Within DFT-r2SCAN, NaVO$_{3}$ (Pnma) is found to have an energy of formation of -2.48 eV per atom. When NaVO3 (monoclinic, C2/c) is measured, the formation enthalpy is -1191.6 kJ/mol, or -2.47 eV/atom (298 K).
SrNi4Sn2 (I4/mcm) was studied in DFT-r2SCAN, where its energy of formation equals -0.29 eV per atom.
Within r2SCAN+U fit to orders, mean field, Ba2BiCoO6 (I4/mmm) (transition: Néel) is found to have a mean-field Néel temperature by the fit to orders of 305 K.
NiMnO$_{2}$ (R$\bar{3}$m) was studied in r2SCAN+rVV10, where its energy of formation equals -1.56 eV per atom.
TbCuGe (P6$_{3}$/mmc) (no spin) was studied in DFT-r2SCAN, where its bulk modulus equals 98 GPa.
Li$_{2}$H$_{2}$SeS (Pma2) was studied in G0W0 from r2SCAN, where its computed excess of the least direct gap over the band gap by G0W0, before the exciton equals 0.00 eV.
Ti$_{5}$Be$_{2}$B$_{4}$ (Immm) was studied in DFT-PBEsol, where its energy of formation equals -0.68 eV per atom.
LiYbAs (P4/nmm) was studied in DFT-r2SCAN, where its energy of formation equals -1.18 eV per atom.
Li$_{2}$ZrV$_{2}$O$_{5}$ (C2/m) was studied in DFT-r2SCAN, where its density equals 4.96 g/cm³, its energy above competing phases equals 23 meV/atom and its cohesive energy equals 5.94 eV/atom.
Rb2CuAuBr6 (I4/mmm) was studied in DFT-HSE06, where its computed band gap equals 0.71 eV.
Within DFT-r2SCAN, La2RhSi3 (Fmmm) is found to have a volume of 21.7 Å³ per atom.
zinc-blende ZnTe was studied in r2SCAN+rVV10, where its net moment equals 0.00 μB per atom.